| crystal | space group | functional | remark | result |
|---|---|---|---|---|
| CaTiBi3 | Pbcm | r2SCAN+rVV10 | - | average QTAIM atomic volume of Ca 15.5 Å³; average QTAIM atomic volume of Ti 12.6 Å³; average QTAIM atomic volume of Bi 37.5 Å³ |
| BaPtZn2Ge | I4mm | DFT-r2SCAN | - | bulk resistivity times mean free path along the axis where the product is largest 18.7 ×10⁻¹⁶ Ω m² |
| CeMnAsO | P4/nmm | DFT-HSE06 | - | calculated Eg (direct) 1.69 eV |
| CaCuAs2O7 | P21/c | DFT-r2SCAN | - | slope of Eg versus pressure 7.5 meV/GPa; calculated volume deformation potential of the band gap aV -0.60 eV; calculated V(∂Eg^dir/∂V) -0.48 eV; fractional change in magnetic moment per fractional change in volume 0.00; bulk modulus under hydrostatic loading 80.4 GPa |
| Y3IrAg2 | P-3m1 | DFT-r2SCAN | metallic, and in good metals electrons carry most of the heat | electronic thermal conductivity from the Wiedemann–Franz law at 300 K 36 W/(m·K); Pugh's ductility index (B/G) 2.79; longitudinal wave velocity 4.03 km/s; transverse elastic wave velocity vt 1.98 km/s; mean sound speed 2.23 km/s; Debye characteristic temperature 236 K; κL,min 0.56 W/(m·K) |
| Ba2PdAuIn4 | Amm2 | DFT-r2SCAN | - | formation energy from the elements -0.66 eV/atom |
| Tl2HgSn3Br8 | R3m | r2SCAN+rVV10 | - | n(Tl 6s) per atom summed over filled states 2.0; mean energy of the filled thallium 6s states measured from the valence band edge -4.50 eV; n(Tl 6p) per atom summed over filled states 0.8; n(Hg 5d) per atom summed over filled states 10; mean energy of the filled mercury 5d states measured from the valence band edge -4.66 eV; n(Sn 5s) per atom summed over filled states 2.0 |
| CoZnIn | Pmmm | DFT-r2SCAN | - | Im ε_inter at ħω = 3 eV 14; Im ε_inter at ħω = 5 eV 8.6 |